DFT results

| Crystal | Method | Remark | Formation energy relative to CH4(g), NH3(g) and H2(g) [eV] |
|---|---|---|---|
| CH3NC(CH2)NCH2 adsorbed on the Ru(10-11) surface | optB88-vdW//rev-vdW-DF2 | the same calculation in rev-vdW-DF2 missed its lab check | 2.98 |